First-principles data

We ran rev-vdW-DF2 on interstitial nitrogen just below the aluminum-terminated (110) surface of Al3Ta (1.4 N atoms/nm², lowest-energy site 2.15–4.3 Å below the surface) and found that its lowest of three vibrational eigenfrequencies with only the N atom free to move is 441 cm^-1, its N vib. freq. (fixed host, 2nd highest of 3 modes) is 454 cm^-1 and its frequency ν of the stiffest of the three localized N modes with the host held fixed is 490 cm^-1.
We ran r²SCAN+rVV10 on the reaction O-H* + HfCp(NMe2)3 → O-Hf(C5H5)(NMe2)2* + HNMe2 (HfCp(NMe2)3 = (cyclopentadienyl)tris(dimethylamido)hafnium) at a full inhibitor layer of butyltrihydroxysilane (bound by Si(nBu)(OH)3 + H* → SiC4H11O2* + H2O; 2.8 per nm²) on OH-terminated amorphous SiO2 (4.1 OH nm⁻²) (surface cell area 1.45 nm²) (remark: an unconfirmed saddle; one patch of a glass that a learned potential made; the slab has a lower form) and found that its net Bader charge of the reacting O atom at the TS is -1.59 e, its net Bader charge of the reacting H atom at the TS is 0.49 e, its net Bader charge of the reacting Hf atom at the TS is 2.38 e and its net Bader charge of the reacting N atom at the TS is -1.20 e.
When an isolated pair of neutral He and Ru atoms (lowest electronic state found, head-on collision, by centre-of-mass energy) is calculated with scalar-relativistic MP2 (remark: not checked against measurements), the closest-approach distance at 1000 eV is 0.2677 angstrom.
When substitutional Sb on the Ge site at the (111) extrinsic stacking fault in germanium (Ge) (space group Fd-3m) (defect charge 0, associated charge carrier included, high-doping limit) is calculated with r²SCAN (VASP), the ΔV_rel at a site remote from the fault plane is 18.0 Å^3.
When the Ge-H pair (Ge_Si–H_i) in β-silicon nitride (charge 0, spin 1/2, about Cs symmetry, nucleus: N with 2 Si at 1.72 to 1.73 Å and 1 Ge at 1.88 Å, 1.88 Å from the atom with the most spin, mean of 2 alike) is calculated with PBEsol on HSE06 geometries (remark: this charge is never the stable one), the isotropic hyperfine parameter A_iso of ¹⁴N is 10.1 MHz, the nitrogen-14 anisotropic hyperfine parameter (A∥ − a)/2 is 4.14 MHz, the ¹⁴N nuclear quadrupole coupling constant is -2.22 MHz and the site spin magnetisation (Voronoi-cell integration) is 0.080 electrons.
When the 24 In atoms in a-InGaZnO4 obtained at a quenching rate of 270 K ps⁻¹ (non-defective cell, melt-quench realization 7) is calculated with r2SCAN (remark: not checked against measurements; a learned potential made the glass), the width (standard deviation) of the distribution of initial-state 1s shifts over indium atoms is 0.26 eV, the most negative deviation of the initial-state indium 1s binding energy from its mean is -0.56 eV and the ΔBE_max(In 1s) (initial-state approximation, referenced to the site average) is 0.50 eV.
When a Cr-on-Hf substitution in ordered Hf0.5Zr0.5O2 (space group Pc) (chemically ordered alloy, most stable configuration at every charge state) is calculated with HSE06 (remark: not checked against measurements), the relaxation volume in charge state -1 with the Fermi level at the valence band maximum is -0.9 Å^3 and the trace of the relaxation volume tensor for q = -1, E_F at the CBM is -2.7 Å^3.
When P on C's site in 4H-SiC (space group P63mc) (on the 2a site with 4 Si neighbours at a mean 1.89 Å, in the growth that favours it most, with chemical potentials relative to the elements of -0.11 eV for P and -0.34 eV for C) is calculated with r²SCAN with HSE06 band edges + a hydrogenic model with r²SCAN's band mass (remark: not converged with the cell's size; not checked against measurements), the charge-state 0 formation energy (E_F at the VB maximum) is 3.06 eV.